## Si$_3$H$_8$* → SiH$_3$SiH$_2$* + SiH$_3$* on silicon-terminated tetragonal WSi$_2$(112) with 14.5 preadsorbed Si atoms/nm², 1.24 nm² of surface per periodic cell
harmonic transition-state theory on RPBE//rev-vdW-DF2 results
remark: the layer rearranges into a lower form than its reference; the search may have missed a lower arrangement of the layer
log10 of the reaction probability per collision from the gas (300 °C): -17.4

## CH$_3$CH$_2$CH$_3$(ads) → CH$_3$CH$_2$CH$_2$(ads) + H(ads) on Al-terminated NiAl(100)
RPBE//rev-vdW-DF2 results
remark: not checked against measurements
reaction energy (each species adsorbed separately): -0.38 eV

## MoO2Cl2 adsorbed on Mo(321) precovered with 16.2 B per nm², 1.11 nm² cell
optB88-vdW//rev-vdW-DF2 results
remark: the same calculation in rev-vdW-DF2 missed its lab check on clean surfaces; it may split as it lands; an adsorbed state may be short-lived; the search may have missed a lower arrangement of the layer
change in adsorption energy from the clean surface (positive if weaker): 2.64 eV

## InGaAs2, recoiling As atom, CuAu-ordered zinc blende structure, bonded to 2 Ga and 2 In, 144-atom cell at 0 K, kicked along [-1 0.25 0.08], 41° from pointing at a bonded neighbour, on a line that passes 1.6 Å from the Ga atom 1.9 Å ahead, one trajectory after a recoil of 17.2 eV
r2SCAN meta-GGA results
remark: not checked against measurements
energy stored in the relaxed damage: 5.57 eV

## an extra Rh atom in hydrogenated amorphous silicon carbonitride (SiCN:H) with 21% H, mean over cells' lowest sites
PBEsol on r2SCAN geometries results
remark: not checked against measurements; the glass is a bond-switching model; the guest binds to a flaw of the glass in some cells
transition level above valence band (+3/+1): 0.13 eV
transition level above valence band (+1/-1): 0.73 eV

## cleavage of the W–O bond by aqueous F⁻ in the WO$_2$(OH)-OWO$_2$OH cluster model of WO$_3$, no further explicit waters, etchant at 1 mol/L, a path on which the metal first binds the new group
ωB97M-V/SMD//B3LYP-D4 results
remark: this method missed its lab check; the metal has fewer neighbors than in many solids, so may react far more easily than its film; the metal may hold too few waters; with so few waters the barrier may be far off; ωB97M-V's barriers on metals are below measured ones; forms with a further bridge, which can be much lower, were left out
gas-phase electronic part of the Gibbs energy barrier at 25 °C: 35.5 kJ/mol
continuum solvation part of the Gibbs energy barrier at 25 °C: 11.9 kJ/mol
zero-point part of the Gibbs energy barrier at 25 °C: -16.8 kJ/mol
thermal enthalpy part of the Gibbs energy barrier at 25 °C: -0.1 kJ/mol
entropic (-TΔS) part of the Gibbs energy barrier at 25 °C: 0.5 kJ/mol

## vapor-phase conversion of HfF$_4$ and BCl$_3$ into HfClF$_3$ and BCl$_2$F by exchange of ligands
PW6B95-D3(BJ)//ωB97X-D3(BJ) results
remark: not checked against measurements
reaction enthalpy at 298 K: -40.5 kJ/mol

## α-quartz GeO2 (P3121), Al on Ge's site next to Al on Ge's site, charge -1, spin 1/2, about C1 symmetry, nucleus: O with 2 Al at 1.83 to 1.84 Å, with the most spin
PBEsol on HSE06 geometries results
isotropic ¹⁷O hyperfine coupling a: -23.8 MHz
axial ¹⁷O hyperfine coupling b (A∥ = a + 2b): -100 MHz
quadrupole coupling eQVzz/h of ¹⁷O: -11.1 MHz
net spin on the atom (in its Voronoi cell): 0.689 electrons

## wurtzite GaN (P63mc), As on N's site next to P on N's site, charge +1, spin 1/2, about C1 symmetry, nucleus: N with 4 Ga at 1.92 to 1.97 Å, 3.32 Å from the atom with the most spin
r2SCAN on HSE06 geometries results
remark: in a test radical the isotropic part was over 25% off the all-electron value
isotropic ¹⁴N hyperfine coupling a: 12.2 MHz
axial ¹⁴N hyperfine coupling b (A∥ = a + 2b): 3.49 MHz

## gaseous Ru((CH3)3CNH)F4
ωB97M-V//ωB97X-D3(BJ) results
ground-state spin multiplicity: 2

## hydroxylated rutile SnO2(110), with 4.7 terminal OH and 4.7 bridging OH per nm², reaction O-ZnMe* + H2O → O-Zn(OH)* + CH4 (co-reactant's ligand exchange; following O-H* + ZnMe2 → O-ZnMe* + CH4; the grafted Zn is bonded to one O and one OH of the surface), 1.29 nm² cell
HSE06-D3(BJ)//r2SCAN+rVV10 results
remark: r2SCAN+rVV10 missed its lab check on barriers; sensitive to the slab's thickness
activation barrier (from the adsorbed state): 1.14 eV
transition-state energy (relative to the separated reactants): 0.29 eV

## 2H-MoS$_2$ (P63/mmc) with a substitutional Zr_Mo density of 7.7×10²⁰ cm⁻³ (4.17% of the Mo sublattice), layered bulk crystal, periodic neutral dopants, pristine r2SCAN+rVV10 cell, no SOC
LAK on r2SCAN+rVV10 geometries results
remark: not checked against measurements; its carriers just fill a band of the ordered array, and might be free in a random alloy
shift on doping of the lowest level into which the valence band edge splits: -0.675 eV
spectral weight of the lowest level into which the valence band edge splits: 10 %
shift on doping of the second-lowest level into which the valence band edge splits: 0.128 eV
spectral weight of the second-lowest level into which the valence band edge splits: 87 %